Simulation summary

compound; space group; case; theory; remark; result; experiment
HfZrO4; No. 7; W_Hf-H_i complex, polar o-phase, Hf/Zr on alternating (001) planes, q = 0, defect point group C1; HSE06 at r²SCAN's lattice; -; length of the defect's H-W bond 1.653 Å; -
gaseous AlCl2; -; name: aluminium dichloride; binary-encounter-Bethe (BEB) theory on G0W0 levels//ωB97X-D3(BJ); this method missed its lab check; total electron ionization (EI) cross-section maximum 9.93 Å²; -
gaseous BS; -; name: boron monosulfide; binary-encounter-Bethe (BEB) theory on Hartree-Fock orbitals with an ωB97M-V threshold; not checked against measurements; total EI cross section (12 eV) 0.209 Å²; -
gas-phase formation of Pt(CH3CH2O)Cl(CO)2 and HCl from PtCl2(CO)2 and CH3CH2OH by protonolysis; -; -; ωB97M-V//ωB97X-D3(BJ); this method missed its lab check on transition metals' reaction enthalpies; "enthalpy of reaction at 298 K 74.0 kJ/mol; molar Gibbs energy change on reaction at 100 °C and a pressure of 1 bar 83.0 kJ/mol; molar Gibbs energy change on reaction at 200 °C and a pressure of 1 bar 85.7 kJ/mol; molar Gibbs energy change on reaction at 300 °C and a pressure of 1 bar 88.4 kJ/mol; molar Gibbs energy change on reaction at 400 °C and a pressure of 1 bar 91.0 kJ/mol"; -
GaAs; -; Mo_Ga, lowest-energy configuration for each charge state; DD-r²SCAN; the spin is unsure; "(0/-1) acceptor level above the valence band 1.25 eV; pressure coefficient of the energy separation from the VBM up to the (0/-1) level -3 meV/GPa; d(EC − ET)/dp, 0/-1 level 117 meV/GPa"; GaAs (F-43m): defect level below the conduction band 0.806 eV (for Mo, acceptor, substitutional, Ga site uncertain, luminescence)
Mo(110) with no preadsorbed species; -; "band of the symmetric Mo-C stretch of C bonded to Co, three Mo and O (mixed with the skeletal bend at C bonded to Co, three Mo and O; one mode per cell) at the reacting site after the step CoCp(CO)2 → Co(C5H5)(CO)* + CO*, cell area 1.1 nm²"; r²SCAN+rVV10; the product may have lower forms; "mean bond length ⟨r⟩ of the stretching bonds 2.192 Å; Cartesian IFC between the bonded atoms in the bond direction 5.1 eV/Å²; contribution of the assigned motion to the band 25 %"; -
amorphous In-Ga-Zn oxide (In:Ga:Zn = 1:4:1); -; "Zn atom (bonded to 4 O; 3.24 Å from the defect) at an O vacancy holding one H (charge -1; as H on metal; the missing O was bonded to 1 In and 2 Ga; nearest metals Ga at 1.8 Å, Ga at 2.0 Å, In at 2.5 Å, Zn at 3.3 Å and Ga at 3.4 Å)"; HSE06 on r²SCAN geometries; "such values missed their lab check; a learned potential made the glass; it may ionize in a larger cell; metals trap two of the electrons, and in HSE06 such forms are almost never as stable as charge +1"; ⁶⁷Zn quadrupolar coupling constant C_Q -26.8 MHz; -
superlattice of alternating (111) layers of rock-salt MgO and BeO; -; alternating 1 and 1 cation layers, stress-free, SG R3 (No. 146), pseudocubic a ≤ b ≤ c; PBEsol on r²SCAN+rVV10 geometries; "not checked against measurements; the rock-salt cell is probably only metastable; the structure is a saddle, not a minimum"; "average Born effective charge of Mg along the a axis 2.00 e; average Born effective charge of Mg along the b axis 2.00 e; mean Born effective charge Z*cc of Mg 2.00 e; average Born effective charge of Be along the a axis 2.07 e; average Born effective charge of Be along the b axis 2.07 e; mean Born effective charge Z*cc of Be 2.07 e"; -
Ir(111), with a quarter layer of O in fcc hollows (2×2); -; adsorbed product of the step Ru(EtCp)2 → Ru(EtCp)* + EtCp*, coverage 0.98 per nm²; r²SCAN on r²SCAN+rVV10 geometries; the product may have lower forms; work function of the adsorbate-covered surface 3.93 eV; -
added oxygen atom in amorphous TiB2; -; avg. over cells, w/o ZPE; RPBE on rescaled r²SCAN geometries; "not checked against measurements; the glass itself settled at a saddle, which makes this unsure; an unconverged hop may be higher; a lower path may have been missed; for H in metallic glasses such barriers are mostly above the measured ones; a learned potential made the glass"; permeation activation energy (per atom, referenced to gas-phase triplet O2) 0.18 eV; -
aqueous conversion of [Pb(C2H5O7P2)(H2O)3]⁻ (roughly square pyramidal, singlet, ligand bound by 2 phosphoryl O, protonated at alcohol O and phosphoryl O) to [Pb(C2H5O7P2)(H2O)]⁻ (seesaw, singlet, ligand bound by 3 phosphoryl O, protonated at alcohol O and phosphoryl O); -; "balanced by liquid water; ligand, in any protonation state: 1-hydroxyethane-1,1-diphosphonate"; r²SCAN-D4/SMD//B3LYP-D4 with no outer waters; not checked against measurements; standard free energy change ΔG° at 25 °C -20.0 kJ/mol; -
interstitial H atom close to the interface of amorphous Al2O3 with single-layer WSe2; -; 4.8 Å deep in the amorphous Al2O3 measured from interface #1, number of bonds: 1 to O for charge +1 e, 2 to Al for charge -1 e; TASK; "one site in one model; includes a wider rearrangement of the stack; its depth differs with its charge; the same calculation in HSE06 missed its lab check"; trap energy above the valence band of 1L WSe2, +1/-1 transition 1.31 eV; -
rhombohedral Sb2Te3; No. 166; P_i; DFT-HSE06; "an unsure finite-size correction; a lower state may be missing; spin-orbit coupling matters here, and is left out; a charge may not be stable; this method missed its lab check"; "(+1/0) donor level above the valence band 0.00 eV; (+1/0) donor level below the conduction band 0.47 eV"; -
gaseous GeH3(NCO); -; name: (isocyanato)germane; binary-encounter-Bethe (BEB) theory on G0W0 levels//ωB97X-D3(BJ); not checked against measurements; E(σ_max) for electron-impact ionization 78 eV; -
metathesis reaction ReF6 + SiH2Cl2 → ReClF5 + SiH2ClF in the gas phase; -; -; CCSD(T)//ωB97X-D3(BJ); "not checked against measurements; strong spin-orbit coupling is left out"; enthalpy of reaction at 298 K -45.6 kJ/mol; -
distorted cubic TaN(100) without adsorbates; -; "surface Ta atom (bonded to 5 N, and to C of the adsorbate; 0.6 Å below the adsorbate-free surface's top heavy atom; one of 2 alike) beside intact adsorbed benzene, surface concentration Γ = 0.65 nm⁻²"; r²SCAN ΔSCF on r²SCAN+rVV10 geometries; "its lab check passed, but had no case like this; the thin slab distorts; the surface is metastable, as it has a lower form; the slab is probably too thin, so it may be 0.4 eV off"; "Ta 4f7/2 relative binding energy (substrate line set to zero) -0.19 eV; initial-state Ta 4f7/2 chemical shift referenced to the substrate signal -0.28 eV; screening component of the substrate-referenced tantalum 4f7/2 binding-energy shift 0.09 eV"; -